Relaxed structures from a DFT study of the solute Mo on the (111) surface of Rh (Fm-3m); unreconstructed, with the B step (close-packed, with a triangular microfacet), on the vicinal (332) surface with terraces 12.3 Å wide, one Mo per 8.0 Å of step

They can include metastable forms, forms that only their symmetry keeps from distorting, and reference structures, such as a clean host or a free molecule. Many lattices were held, and may come from another functional.

A slab (1 Mo and 80 Rh atoms), relaxed in PBEsol with the first 39 atoms held:
81
Lattice="8.0059 0 0 0 12.5169 0 0 0 24.5" pbc="T T F"
Rh 1.334 7.965 5.52
Rh 4.003 7.965 5.52
Rh 6.672 7.965 5.52
Rh 0 10.241 5.922
Rh 2.669 10.241 5.922
Rh 5.337 10.241 5.922
Rh 1.334 0 6.325
Rh 4.003 0 6.325
Rh 6.672 0 6.325
Rh 0 2.276 6.727
Rh 2.669 2.276 6.727
Rh 5.337 2.276 6.727
Rh 1.334 4.552 7.129
Rh 4.003 4.552 7.129
Rh 6.672 4.552 7.129
Rh 0 6.827 7.532
Rh 2.669 6.827 7.532
Rh 5.337 6.827 7.532
Rh 1.334 9.103 7.934
Rh 4.003 9.103 7.934
Rh 6.672 9.103 7.934
Rh 0 11.379 8.336
Rh 2.669 11.379 8.336
Rh 5.337 11.379 8.336
Rh 1.334 1.138 8.738
Rh 4.003 1.138 8.738
Rh 6.672 1.138 8.738
Rh 0 3.414 9.141
Rh 2.669 3.414 9.141
Rh 5.337 3.414 9.141
Rh 1.334 5.69 9.543
Rh 4.003 5.69 9.543
Rh 6.672 5.69 9.543
Rh 0 7.965 9.945
Rh 2.669 7.965 9.945
Rh 5.337 7.965 9.945
Rh 1.334 10.241 10.348
Rh 4.003 10.241 10.348
Rh 6.672 10.241 10.348
Rh 2.68 0.004 10.718
Rh 5.326 0.004 10.718
Rh 0 12.509 10.738
Rh 1.333 2.267 11.146
Rh 4.003 2.273 11.144
Rh 6.673 2.267 11.146
Rh 0 4.531 11.556
Rh 2.667 4.531 11.552
Rh 5.339 4.531 11.552
Rh 1.334 6.793 11.954
Rh 4.003 6.791 11.962
Rh 6.672 6.793 11.954
Rh 0 9.091 12.38
Rh 2.673 9.084 12.359
Rh 5.333 9.084 12.359
Rh 4.003 11.372 12.74
Rh 1.326 11.351 12.787
Rh 6.68 11.351 12.787
Rh 0 1.113 13.133
Rh 2.675 1.11 13.125
Rh 5.331 1.11 13.125
Rh 1.334 3.398 13.538
Rh 4.003 3.403 13.535
Rh 6.672 3.398 13.538
Rh 0 5.726 14.009
Rh 2.676 5.699 14.006
Rh 5.329 5.699 14.006
Rh 1.331 7.976 14.347
Rh 4.003 7.971 14.338
Rh 6.675 7.976 14.347
Mo 0 10.241 14.673
Rh 2.642 10.221 14.739
Rh 5.363 10.221 14.739
Rh 1.323 0 15.126
Rh 6.683 0 15.126
Rh 4.003 12.509 15.108
Rh 0 2.242 15.508
Rh 2.672 2.257 15.511
Rh 5.334 2.257 15.511
Rh 4.003 4.45 15.868
Rh 1.332 4.464 15.857
Rh 6.674 4.464 15.857

A slab (1 Mo and 80 Rh atoms), relaxed in PBEsol with the first 39 atoms held:
81
Lattice="8.0059 0 0 0 12.5169 0 0 0 24.5" pbc="T T F"
Rh 1.334 7.965 5.52
Rh 4.003 7.965 5.52
Rh 6.672 7.965 5.52
Rh 0 10.241 5.922
Rh 2.669 10.241 5.922
Rh 5.337 10.241 5.922
Rh 1.334 0 6.325
Rh 4.003 0 6.325
Rh 6.672 0 6.325
Rh 0 2.276 6.727
Rh 2.669 2.276 6.727
Rh 5.337 2.276 6.727
Rh 1.334 4.552 7.129
Rh 4.003 4.552 7.129
Rh 6.672 4.552 7.129
Rh 0 6.827 7.532
Rh 2.669 6.827 7.532
Rh 5.337 6.827 7.532
Rh 1.334 9.103 7.934
Rh 4.003 9.103 7.934
Rh 6.672 9.103 7.934
Rh 0 11.379 8.336
Rh 2.669 11.379 8.336
Rh 5.337 11.379 8.336
Rh 1.334 1.138 8.738
Rh 4.003 1.138 8.738
Rh 6.672 1.138 8.738
Rh 0 3.414 9.141
Rh 2.669 3.414 9.141
Rh 5.337 3.414 9.141
Rh 1.334 5.69 9.543
Rh 4.003 5.69 9.543
Rh 6.672 5.69 9.543
Rh 0 7.965 9.945
Rh 2.669 7.965 9.945
Rh 5.337 7.965 9.945
Rh 1.334 10.241 10.348
Rh 4.003 10.241 10.348
Rh 6.672 10.241 10.348
Rh 0 0 10.735
Rh 2.668 12.512 10.734
Rh 5.338 12.512 10.734
Rh 4.003 2.271 11.15
Rh 1.335 2.275 11.151
Rh 6.671 2.275 11.151
Rh 0 4.546 11.584
Rh 2.672 4.532 11.558
Rh 5.334 4.532 11.558
Rh 1.328 6.792 11.97
Rh 4.003 6.793 11.964
Rh 6.678 6.792 11.97
Rh 0 9.082 12.35
Rh 2.674 9.082 12.35
Rh 5.332 9.082 12.35
Rh 1.333 11.359 12.75
Rh 4.003 11.357 12.741
Rh 6.672 11.359 12.75
Rh 0 1.114 13.13
Rh 2.675 1.097 13.124
Rh 5.331 1.097 13.124
Rh 4.003 3.399 13.539
Rh 1.328 3.412 13.553
Rh 6.678 3.412 13.553
Mo 0 5.697 14.047
Rh 2.65 5.716 14.004
Rh 5.356 5.716 14.004
Rh 1.313 7.962 14.339
Rh 4.003 7.971 14.33
Rh 6.693 7.962 14.339
Rh 0 10.23 14.713
Rh 2.677 10.252 14.726
Rh 5.329 10.252 14.726
Rh 1.331 0.009 15.113
Rh 6.675 0.009 15.113
Rh 4.003 12.503 15.111
Rh 2.681 2.238 15.497
Rh 5.325 2.238 15.497
Rh 0 2.251 15.518
Rh 1.312 4.484 15.881
Rh 4.003 4.461 15.85
Rh 6.694 4.484 15.881

A slab (1 Mo and 80 Rh atoms), relaxed in PBEsol with the first 39 atoms held:
81
Lattice="8.0059 0 0 0 12.5169 0 0 0 24.5" pbc="T T F"
Rh 1.334 7.965 5.52
Rh 4.003 7.965 5.52
Rh 6.672 7.965 5.52
Rh 0 10.241 5.922
Rh 2.669 10.241 5.922
Rh 5.337 10.241 5.922
Rh 1.334 0 6.325
Rh 4.003 0 6.325
Rh 6.672 0 6.325
Rh 0 2.276 6.727
Rh 2.669 2.276 6.727
Rh 5.337 2.276 6.727
Rh 1.334 4.552 7.129
Rh 4.003 4.552 7.129
Rh 6.672 4.552 7.129
Rh 0 6.827 7.532
Rh 2.669 6.827 7.532
Rh 5.337 6.827 7.532
Rh 1.334 9.103 7.934
Rh 4.003 9.103 7.934
Rh 6.672 9.103 7.934
Rh 0 11.379 8.336
Rh 2.669 11.379 8.336
Rh 5.337 11.379 8.336
Rh 1.334 1.138 8.738
Rh 4.003 1.138 8.738
Rh 6.672 1.138 8.738
Rh 0 3.414 9.141
Rh 2.669 3.414 9.141
Rh 5.337 3.414 9.141
Rh 1.334 5.69 9.543
Rh 4.003 5.69 9.543
Rh 6.672 5.69 9.543
Rh 0 7.965 9.945
Rh 2.669 7.965 9.945
Rh 5.337 7.965 9.945
Rh 1.334 10.241 10.348
Rh 4.003 10.241 10.348
Rh 6.672 10.241 10.348
Rh 2.67 12.508 10.734
Rh 5.337 12.511 10.735
Rh 8.004 12.508 10.734
Rh 1.334 2.252 11.116
Rh 4.001 2.272 11.155
Rh 6.673 2.272 11.155
Rh 0 4.528 11.552
Rh 2.669 4.528 11.552
Rh 5.337 4.534 11.563
Rh 4.009 6.8 11.943
Rh 6.665 6.8 11.943
Rh 1.334 6.792 11.966
Rh 0 9.083 12.345
Rh 2.669 9.083 12.345
Rh 5.337 9.081 12.347
Rh 4.002 11.363 12.742
Rh 6.673 11.363 12.742
Rh 1.334 11.369 12.754
Rh 0.002 1.114 13.126
Rh 2.667 1.114 13.126
Rh 5.337 1.114 13.136
Rh 1.334 3.411 13.558
Rh 4.007 3.409 13.56
Rh 6.667 3.409 13.56
Rh 0.015 5.715 14.048
Rh 2.654 5.715 14.048
Rh 5.337 5.729 14.011
Rh 1.334 7.99 14.336
Rh 4.005 7.972 14.329
Rh 6.669 7.972 14.329
Rh 0.001 10.238 14.714
Rh 2.667 10.238 14.714
Rh 5.337 10.24 14.716
Rh 1.334 0.016 15.117
Rh 4.02 12.489 15.111
Rh 6.654 12.489 15.111
Rh 5.337 2.243 15.52
Rh 0.008 2.268 15.522
Rh 2.661 2.268 15.522
Mo 1.334 4.432 15.796
Rh 3.972 4.47 15.896
Rh 6.702 4.47 15.896

A slab (1 Mo and 81 Rh atoms), relaxed in PBEsol with the first 39 atoms held:
82
Lattice="8.0059 0 0 0 12.5169 0 0 0 24.5" pbc="T T F"
Rh 1.334 7.965 5.52
Rh 4.003 7.965 5.52
Rh 6.672 7.965 5.52
Rh 0 10.241 5.922
Rh 2.669 10.241 5.922
Rh 5.337 10.241 5.922
Rh 1.334 0 6.325
Rh 4.003 0 6.325
Rh 6.672 0 6.325
Rh 0 2.276 6.727
Rh 2.669 2.276 6.727
Rh 5.337 2.276 6.727
Rh 1.334 4.552 7.129
Rh 4.003 4.552 7.129
Rh 6.672 4.552 7.129
Rh 0 6.827 7.532
Rh 2.669 6.827 7.532
Rh 5.337 6.827 7.532
Rh 1.334 9.103 7.934
Rh 4.003 9.103 7.934
Rh 6.672 9.103 7.934
Rh 0 11.379 8.336
Rh 2.669 11.379 8.336
Rh 5.337 11.379 8.336
Rh 1.334 1.138 8.738
Rh 4.003 1.138 8.738
Rh 6.672 1.138 8.738
Rh 0 3.414 9.141
Rh 2.669 3.414 9.141
Rh 5.337 3.414 9.141
Rh 1.334 5.69 9.543
Rh 4.003 5.69 9.543
Rh 6.672 5.69 9.543
Rh 0 7.965 9.945
Rh 2.669 7.965 9.945
Rh 5.337 7.965 9.945
Rh 1.334 10.241 10.348
Rh 4.003 10.241 10.348
Rh 6.672 10.241 10.348
Rh 2.669 12.502 10.738
Rh 5.34 12.505 10.739
Rh 8.003 12.505 10.739
Rh 1.334 2.259 11.137
Rh 4.004 2.259 11.137
Rh 6.672 2.264 11.146
Rh 2.669 4.51 11.523
Rh 5.339 4.53 11.559
Rh 8.004 4.53 11.559
Rh 1.332 6.798 11.942
Rh 4.005 6.798 11.942
Rh 6.672 6.799 11.952
Rh 0.007 9.075 12.352
Rh 2.669 9.07 12.365
Rh 5.33 9.075 12.352
Rh 6.672 11.346 12.756
Rh 1.336 11.355 12.758
Rh 4.001 11.355 12.758
Rh 0.001 1.109 13.134
Rh 2.669 1.115 13.137
Rh 5.337 1.109 13.134
Rh 1.332 3.387 13.522
Rh 4.005 3.387 13.522
Rh 6.672 3.389 13.543
Rh 2.669 5.673 13.917
Rh 5.355 5.715 13.991
Rh 7.988 5.715 13.991
Rh 6.672 7.979 14.331
Rh 1.316 7.938 14.498
Rh 4.021 7.938 14.498
Rh 0.006 10.236 14.723
Rh 2.669 10.247 14.744
Rh 5.331 10.236 14.723
Rh 1.338 0.022 15.122
Rh 3.999 0.022 15.122
Rh 6.672 12.498 15.121
Rh 2.669 2.3 15.51
Rh 5.349 2.252 15.506
Rh 7.994 2.252 15.506
Rh 6.672 4.473 15.862
Rh 1.327 4.6 15.901
Rh 4.01 4.6 15.901
Mo 2.669 6.702 16.126

A slab (1 Mo and 81 Rh atoms), relaxed in PBEsol with the first 39 atoms held:
82
Lattice="8.0059 0 0 0 12.5169 0 0 0 24.5" pbc="T T F"
Rh 1.334 7.965 5.52
Rh 4.003 7.965 5.52
Rh 6.672 7.965 5.52
Rh 0 10.241 5.922
Rh 2.669 10.241 5.922
Rh 5.337 10.241 5.922
Rh 1.334 0 6.325
Rh 4.003 0 6.325
Rh 6.672 0 6.325
Rh 0 2.276 6.727
Rh 2.669 2.276 6.727
Rh 5.337 2.276 6.727
Rh 1.334 4.552 7.129
Rh 4.003 4.552 7.129
Rh 6.672 4.552 7.129
Rh 0 6.827 7.532
Rh 2.669 6.827 7.532
Rh 5.337 6.827 7.532
Rh 1.334 9.103 7.934
Rh 4.003 9.103 7.934
Rh 6.672 9.103 7.934
Rh 0 11.379 8.336
Rh 2.669 11.379 8.336
Rh 5.337 11.379 8.336
Rh 1.334 1.138 8.738
Rh 4.003 1.138 8.738
Rh 6.672 1.138 8.738
Rh 0 3.414 9.141
Rh 2.669 3.414 9.141
Rh 5.337 3.414 9.141
Rh 1.334 5.69 9.543
Rh 4.003 5.69 9.543
Rh 6.672 5.69 9.543
Rh 0 7.965 9.945
Rh 2.669 7.965 9.945
Rh 5.337 7.965 9.945
Rh 1.334 10.241 10.348
Rh 4.003 10.241 10.348
Rh 6.672 10.241 10.348
Rh 5.337 0.006 10.717
Rh 2.671 12.512 10.741
Rh 8.003 12.512 10.741
Rh 1.334 2.271 11.145
Rh 4.009 2.28 11.138
Rh 6.665 2.28 11.138
Rh 0.001 4.526 11.549
Rh 2.667 4.526 11.549
Rh 5.337 4.528 11.548
Rh 1.334 6.794 11.964
Rh 4.004 6.788 11.955
Rh 6.671 6.788 11.955
Rh 0.007 9.082 12.341
Rh 2.661 9.082 12.341
Rh 5.337 9.087 12.348
Rh 4.003 11.368 12.744
Rh 6.671 11.368 12.744
Rh 1.334 11.361 12.76
Rh 2.673 1.109 13.123
Rh 5.337 1.102 13.138
Rh 8.001 1.109 13.123
Rh 1.334 3.392 13.534
Rh 4.003 3.399 13.536
Rh 6.671 3.399 13.536
Rh 2.672 5.709 14.002
Rh 5.337 5.704 13.992
Rh 8.003 5.709 14.002
Rh 1.334 7.941 14.338
Rh 4.007 7.941 14.329
Rh 6.668 7.941 14.329
Rh 5.337 10.23 14.732
Rh 2.767 10.163 14.782
Rh 7.907 10.163 14.782
Rh 4.018 0.015 15.134
Rh 6.656 0.015 15.134
Rh 1.334 0.112 15.207
Rh 2.683 2.276 15.519
Rh 5.337 2.262 15.508
Rh 7.991 2.276 15.519
Rh 1.334 4.477 15.852
Rh 4.006 4.48 15.86
Rh 6.669 4.48 15.86
Mo 1.334 10.722 16.474

A slab (1 Mo and 81 Rh atoms), relaxed in PBEsol with the first 39 atoms held:
82
Lattice="8.0059 0 0 0 12.5169 0 0 0 24.5" pbc="T T F"
Rh 1.334 7.965 5.52
Rh 4.003 7.965 5.52
Rh 6.672 7.965 5.52
Rh 0 10.241 5.922
Rh 2.669 10.241 5.922
Rh 5.337 10.241 5.922
Rh 1.334 0 6.325
Rh 4.003 0 6.325
Rh 6.672 0 6.325
Rh 0 2.276 6.727
Rh 2.669 2.276 6.727
Rh 5.337 2.276 6.727
Rh 1.334 4.552 7.129
Rh 4.003 4.552 7.129
Rh 6.672 4.552 7.129
Rh 0 6.827 7.532
Rh 2.669 6.827 7.532
Rh 5.337 6.827 7.532
Rh 1.334 9.103 7.934
Rh 4.003 9.103 7.934
Rh 6.672 9.103 7.934
Rh 0 11.379 8.336
Rh 2.669 11.379 8.336
Rh 5.337 11.379 8.336
Rh 1.334 1.138 8.738
Rh 4.003 1.138 8.738
Rh 6.672 1.138 8.738
Rh 0 3.414 9.141
Rh 2.669 3.414 9.141
Rh 5.337 3.414 9.141
Rh 1.334 5.69 9.543
Rh 4.003 5.69 9.543
Rh 6.672 5.69 9.543
Rh 0 7.965 9.945
Rh 2.669 7.965 9.945
Rh 5.337 7.965 9.945
Rh 1.334 10.241 10.348
Rh 4.003 10.241 10.348
Rh 6.672 10.241 10.348
Rh 2.671 -0.001 10.743
Rh 5.335 -0.001 10.743
Rh 0 12.509 10.745
Rh 1.338 2.271 11.146
Rh 4.003 2.297 11.11
Rh 6.668 2.271 11.146
Rh 0 4.529 11.553
Rh 2.664 4.529 11.551
Rh 5.342 4.529 11.551
Rh 1.336 6.79 11.956
Rh 4.003 6.785 11.955
Rh 6.67 6.79 11.956
Rh 0 9.079 12.34
Rh 2.663 9.089 12.351
Rh 5.343 9.089 12.351
Rh 1.321 11.368 12.767
Rh 4.003 11.364 12.762
Rh 6.685 11.368 12.767
Rh 0 1.096 13.135
Rh 2.676 1.118 13.119
Rh 5.33 1.118 13.119
Rh 1.332 3.388 13.54
Rh 4.003 3.401 13.529
Rh 6.673 3.388 13.54
Rh 0 5.706 13.997
Rh 2.674 5.707 14.002
Rh 5.332 5.707 14.002
Rh 1.338 7.949 14.326
Rh 6.668 7.949 14.326
Rh 4.003 7.952 14.325
Rh 2.693 10.207 14.732
Rh 5.312 10.207 14.732
Rh 0 10.082 14.843
Rh 4.003 0.015 15.117
Rh 1.437 0.039 15.248
Rh 6.569 0.039 15.248
Rh 0 2.281 15.529
Rh 2.678 2.269 15.507
Rh 5.328 2.269 15.507
Rh 1.339 4.478 15.86
Rh 4.003 4.482 15.865
Rh 6.667 4.478 15.86
Mo 0 11.472 16.645
